Within MACE-MPA-0 (machine-learned potential), Mg2Zn2CdO5 (Cm) is found to have a mean atomic volume of 13.1 A^3/atom. Zn3S2Se (Imm2) was studied in HSE06, where its calculated VBM–CBM gap equals 2.84 eV.